C on O's site with added H near the interface of amorphous Al2O3 on β-Ga2O3(-201), depth 0.8 Å in β-Ga2O3 (from interface 1) by HSE06 hybrid DFT (remark: one site in one model; a metastable level; this method missed its lab check) => transition level above valence band of β-Ga2O3 (0/-1) 2.25 eV
vertical stack of monolayer PtS2 (top) and polar monolayer CuBiP2S6 (bottom), √3×√3 supercell stacked on 1×1 with a 30° rotation, lattice mismatch taken up by the polar layer, whose dipole points away from the PtS2 on its side without Cu by HSE06 on r2SCAN+rVV10 geometries (remark: not checked against measurements) => calculated band gap 2.31 eV